{"compound": "tetragonal Ca4NdO5", "space_group": "I4/m, tetragonal", "method": "r2SCAN, from the optical spectrum", "Drude plasma energy ħω_p [eV]": 3.57}
{"compound": "triclinic potassium pentavanadate", "space_group": "P-1, triclinic", "method": "DFT (r2SCAN)", "K_0 [GPa]": 16}
{"compound": "tetragonal NaCoAs", "space_group": "P4/nmm, tetragonal", "method": "DFT (r2SCAN)", "remark": "the magnetic order is undecided", "largest local moment [Bohr magnetons]": 1.16, "magnetization [T]": 0.00, "magnitude of the spin polarization at the Fermi level [%]": 0.00, "ferromagnetic stabilization energy relative to the lowest competing magnetic order [meV per magnetic atom]": -1}
{"compound": "Pb25Mg7Se8S24", "space_group": "R3m", "method": "r2SCAN+rVV10", "net magnetic moment μ [μB per atom]": 0.0}
{"compound": "SrAuIn4", "space_group": "Cmcm", "method": "DFT (r2SCAN)", "K_0 [GPa]": 52}
{"compound": "monoclinic Pt5Hf4SnS20", "space_group": "C2/m, monoclinic", "system": "gap: G0W0, wavelength: 1310, thickness: 500", "method": "G0W0 from r2SCAN", "calculated G0W0 band gap to which the spectrum is shifted [eV]": 2.04}
{"compound": "trigonal TmAuTe2", "space_group": "P-3m1, trigonal", "method": "r2SCAN+rVV10", "remark": "4f moments left out", "net magnetic moment μ [μB per atom]": 0.0}
{"compound": "orthorhombic Cu2Ta4O11", "space_group": "C2221, orthorhombic", "method": "r2SCAN+U", "modulus of elasticity in shear [GPa]": 38, "modulus of elasticity in tension [GPa]": 106}
{"compound": "hexagonal La3AlTiTe7", "space_group": "P63, hexagonal", "method": "DFT (r2SCAN)", "volume [Å³/atom]": 32}
{"compound": "tetragonal ZrSn2O6", "space_group": "P42/mnm, tetragonal", "system": "temperature: 300", "method": "DFT (r2SCAN)", "lattice thermal conductivity κ_L in the c direction at room temperature from the phonon BTE with the r2SCAN functional [W m⁻¹ K⁻¹]": 29.62}
{"compound": "monoclinic Li2MgCrRe2B6P12 (130)", "space_group": "Cm, monoclinic", "system": "NM calculation", "method": "DFT (r2SCAN)", "remark": "may be polar", "surface energy [J m-2]": 1.8}
{"compound": "rhombohedral ordered Sb2Te0.5Se2.5", "space_group": "R3m, rhombohedral", "method": "r2SCAN+rVV10 with the gap of HSE06, with independent particles", "imaginary refractive index k of the film at 365 nm": 4.11, "Re(ñ) of the film at 365 nm": 2.51}